Computed values

Within LAK ΔSCF on r2SCAN geometries, an O atom (neighbours Zn at 2.08 Å (which has 5 O), In at 2.10 Å (6 O), In at 2.14 Å (6 O), In at 2.30 Å (6 O)) in In-Ga-Zn oxide (amorphous, 4:1:1 metal atomic ratio) (sample 5, generated by quenching, no defect introduced) (remark: not checked against measurements; a learned potential made the glass) is found to have an E_B(O 1s) − ⟨E_B(O 1s, defect-free film)⟩ of -0.37 eV.
An O atom (bonded to 4 Al at 1.82 to 1.99 Å; 4.8 Å from the defect's centre; 1.6 Å into the amorphous Al2O3 from the interface) at an O vacancy with added 2 F (charge 0; 1.8 Å into the amorphous Al2O3 from the interface) in a stack of amorphous Al2O3 on an amorphous SiO2 substrate was studied in PBEsol ΔSCF on HSE06 geometries (remark: atoms' shifts narrowly missed their lab check; one small model of the interface; includes a wider rearrangement of the stack), where its oxygen 1s binding energy minus its average over the interior of the amorphous Al2O3 lacking the defect equals 0.34 eV, its initial-state contribution to the O 1s core-level shift relative to the mean line position inside defect-free amorphous Al2O3 equals 0.31 eV and its final-state term in ΔE_B(O 1s), taking the interior mean of the defect-free amorphous Al2O3 as zero equals 0.03 eV.
Within r2SCAN ΔSCF, an O atom (of a hydroxyl; neighbours Zn at 2.00 Å (which has 3 O), In at 2.08 Å (6 O); H at 0.967 Å; 0.97 Å from the defect) at interstitial H (charge -1; as a hydroxyl; nearest metals Zn at 2.5 Å, In at 2.5 Å, Zn at 2.5 Å, In at 2.6 Å and Zn at 2.6 Å) in amorphous InGaZnO4 (cooled at 3 K/ps) (remark: a learned potential made the glass; it may ionize in a larger cell; metals trap two of the electrons, and in HSE06 such forms are almost never as stable as charge +1; includes a lasting rearrangement of the glass; without the cell's charged background, about 0.2 eV higher per unit of positive charge) is found to have an E_B(O 1s) − ⟨E_B(O 1s, defect-free film)⟩ of 0.61 eV.
Within PBEsol ΔSCF on HSE06 geometries, an O atom (bonded to 2 Ga at 1.81 to 1.88 Å and 1 Zn at 1.93 Å; 3.2 Å from the defect's centre; 5.6 Å into the amorphous InGa3Zn2O8 from the other interface) at an O vacancy with added N (charge -1; 6.2 Å into the amorphous InGa3Zn2O8 from the interface) in a stack of amorphous HfO2 on an amorphous InGa3Zn2O8 substrate (remark: atoms' shifts narrowly missed their lab check; one small model of the interface; includes a wider rearrangement of the stack) is found to have a ΔBE (O 1s, same atom, with defect minus without) of -0.32 eV, an initial-state term of ΔE_B(O 1s) relative to the same atom in the defect-free model of -0.33 eV and a final-state term of ΔE_B(O 1s) relative to the same atom in the defect-free model of 0.01 eV.
An O atom (of a hydroxyl; neighbours Ga at 1.95 Å (which has 5 O), Ga at 2.18 Å (5 O); H at 0.965 Å; 0.97 Å from the defect) at interstitial H (charge -1; as a hydroxyl; nearest metals Ga at 2.6 Å, Ga at 2.7 Å, Ga at 2.8 Å, Ga at 2.9 Å and Ga at 3.0 Å) in amorphous indium gallium oxide with an atomic In:Ga ratio of 1:5 was studied in HSE06 ΔSCF on r2SCAN geometries (remark: a learned potential made the glass; metals trap two of the electrons, and in HSE06 such forms are almost never as stable as charge +1; includes a lasting rearrangement of the glass; without the cell's charged background, about 0.2 eV higher per unit of positive charge), where its E_B(O 1s) − ⟨E_B(O 1s, defect-free film)⟩ equals 0.31 eV.
An O atom (bonded to 1 Ta at 1.99 Å and 2 Hf at 2.11 to 2.34 Å; 2.6 Å from the defect's centre; 1.9 Å into the amorphous HfO2 from the electrode's outer plane) at O on N's site (0.9 Å outside the electrode's outer plane) in a stack of amorphous HfO2 between TaN(001) electrodes with 4.8 more O per nm² was studied in PBEsol ΔSCF on r2SCAN geometries (remark: atoms' shifts narrowly missed their lab check; one small model of the interface; the stack has a lower, rebuilt form; the shift's zero is unsure by a few tenths of an eV), where its shift in the oxygen 1s core-electron binding energy from its mean between 3 and 5.5 Å from the metal in defect-free amorphous HfO2 equals -0.82 eV, its O 1s core-level shift in the initial-state approximation, referenced to the average over sites 3–5.5 Å from the metal in defect-free a-HfO2 equals -0.43 eV and its O 1s core-level shift due to final-state effects, taking as reference the mean line 3 to 5.5 Å from the metal in the defect-free amorphous HfO2 layer equals -0.39 eV.
A complex of scandium incorporated on the hafnium sublattice and yttrium incorporated on the hafnium sublattice (Sc_Hf–Y_Hf) in monoclinic hafnia (charge 0, atom: O with 1 O at 1.49 Å, 1 Sc at 2.11 Å and 1 Hf at 2.21 Å, 2.1 Å from the defect) was studied in r2SCAN ΔSCF (remark: such values missed their lab check), where its O 1s core-level shift relative to the same site in the perfect crystal equals 2.45 eV, its O 1s core-level shift with respect to the site-averaged pristine bulk value equals 2.21 eV, its initial-state term of ΔE_B(O 1s) (defective minus perfect crystal, same site) equals 2.42 eV and its core-hole screening component of the oxygen 1s XPS chemical shift vs. the same crystallographic site in the defect-free crystal equals 0.03 eV.
An O atom (bonded to 1 H at 0.96 Å, 2 Zn at 1.96 to 2.07 Å and 1 In at 2.21 Å; bonded to the added H; 2.9 Å into the amorphous InGaZn4O7 from the interface) at Mg on Zn's site with added H (charge +1; 2.2 Å into the amorphous InGaZn4O7 from the interface) in a stack of amorphous Al2O3 on an amorphous InGaZn4O7 substrate was studied in PBEsol ΔSCF on HSE06 geometries (remark: atoms' shifts narrowly missed their lab check; one small model of the interface), where its oxygen 1s binding energy minus its average over the interior of the amorphous InGaZn4O7 lacking the defect equals 1.69 eV, its initial-state contribution to the O 1s core-level shift relative to the mean line position inside defect-free amorphous InGaZn4O7 equals 0.67 eV and its final-state term in ΔE_B(O 1s), taking the interior mean of the defect-free amorphous InGaZn4O7 as zero equals 1.02 eV.